{"formula": "FeSrF6", "sg": "R-3", "xc": "SOGGA11", "net magnetic moment μ [μB per atom]": 0.25}
{"formula": "ZrMn2O6", "sg": "P-31m", "case": "at 5 GPa", "xc": "GGA-PBEsol", "remark": "not the ground state", "net magnetic moment μ [μB per atom]": 0.67}
{"formula": "Nb2NiO6", "sg": "C2/m", "xc": "PBEsol+U", "net magnetic moment μ [μB per atom]": 0.22}
{"formula": "AlCo3Mn2", "sg": "Cmmm", "case": "(100)-plane biaxial strain: +2.25%", "xc": "r2SCAN+rVV10", "net magnetic moment μ [μB per atom]": 1.35}
{"formula": "Fe2Co", "sg": "I4/mmm", "case": "at 16 GPa", "xc": "HISS", "net magnetic moment μ [μB per atom]": 2.57}
{"formula": "NiSn2F6", "sg": "P-3", "xc": "HSE", "net magnetic moment μ [μB per atom]": 0.22}
{"formula": "FeIn2Cu3S6", "sg": "C2", "xc": "PBEsol+SOC", "remark": "not the ground state", "net magnetic moment μ [μB per atom]": 0.34}
{"formula": "Cu2NiPt", "sg": "P4/mmm", "case": "on the lattice of Cu2NiCo", "xc": "PBEsol+SOC", "net magnetic moment μ [μB per atom]": 0.00}
{"formula": "Pd3Rh", "sg": "I4/mmm", "xc": "vdW-DF2", "net magnetic moment μ [μB per atom]": 0.57}
{"formula": "Ni2BaGe2O7", "sg": "I4/mmm", "xc": "HISS", "remark": "not the ground state", "net magnetic moment μ [μB per atom]": 0.33}
{"formula": "RuMo", "sg": "Pm-3m", "xc": "GGA-PBEsol", "net magnetic moment μ [μB per atom]": 0.12}
{"formula": "Ru4CrV3", "sg": "Im-3m", "xc": "PBEsol+SOC", "net magnetic moment μ [μB per atom]": 0.43}